First-principles data

[r2SCAN] Li2(BF4)F [I41/amd]: average QTAIM atomic volume of Li = 3.0 Å³, average QTAIM atomic volume of B = 1.0 Å³, average QTAIM atomic volume of F = 14.4 Å³
[r2SCAN] SrAg2GaF8 [No. 10]: formation energy = -2.52 eV per atom
[r2SCAN] BaMg2Al2 [I4/mmm]: average QTAIM atomic volume of Ba = 29.6 Å³, average QTAIM atomic volume of Mg = 10.5 Å³, average QTAIM atomic volume of Al = 43.6 Å³
[r2SCAN] Y2FeIr3 [No. 166]: DOS(EF) (with SOC) = 0.55 per eV per atom, binding energy per atom relative to free atoms (SOC included) = 6.10 eV per atom
[r2SCAN+rVV10] AgBi2SnSe4 [No. 10]: DOS(EF) (with SOC) = 0.31 per eV per atom
[r2SCAN+rVV10] BaGaN [Pmma]: barium electric field gradient (Vzz) = 1.10 ×10²¹ V/m², (Vxx − Vyy)/Vzz at the Ba site = 0.75, absolute value of the nuclear quadrupole coupling constant of barium = 6.27 MHz, frequency of the uppermost Ba NQR line = 3.42 MHz, gallium electric field gradient (Vzz) = 14.9 ×10²¹ V/m², (Vxx − Vyy)/Vzz at the Ga site = 0.18
[r2SCAN shifted to the HSE06 gap] CsAg(NO3)2 [C2/m]: n∞ = 1.66, ε∞ = 2.76, n at 589 nm = 1.69, optical anisotropy Δn in the long-wavelength limit = 0.141, optical birefringence at 589 nm = 0.154, Abbe no. = 37
[r2SCAN+rVV10] Ba2P7Cl [P21/m]: modulus of rigidity = 16.7 GPa, elastic modulus = 43.0 GPa, Poisson coefficient = 0.29, mass per unit volume = 3.47 g/cm3, incompressibility K = 33.6 GPa, universal anisotropy = 0.65
[r2SCAN] ZrTiCu4 [P4/mmm]: free-carrier plasma energy without interband screening = 2.77 eV, lowest principal unscreened plasma frequency = 1.79 eV, lowest plasmon energy = 13.45 eV, solar absorptance of an opaque sample = 45 %, visible light transmittance of a 10 nm film = 24 %, hyperbolic window width = 0.00 eV
[r2SCAN+U+rVV10] TlFe2PdCl8 [No. 12]: electron m* (∥ b) = 3.0 m0, effective electron mass in the a direction = 17 m0
[r2SCAN+U] monoclinic CoV2O6: Neel temperature = 6.5 K, magnetic ordering temperature in the mean-field approximation = 9.0 K, TCW = 5.2 K, width of the magnon spectrum = 2.4 meV, speed of the fastest magnons = 0.33 km/s
[r2SCAN] Ba2(PO4)Br [No. 14]: convex hull distance ΔE_hull = 0.0 meV atom⁻¹, atomisation energy per atom = 5.57 eV per atom, mass per unit volume = 4.32 g/cm3